formula; space group; functional; result; expt.
rhenium oxide Re2O7; P212121, No. 19; DFT-r2SCAN; energy of formation -1.64 eV per atom; formation enthalpy = -1.438 eV/atom (298 K)
rock-salt NaBr; -; SCAN; lattice constant a 5.910 Å; a = 5.973 Å (rock salt)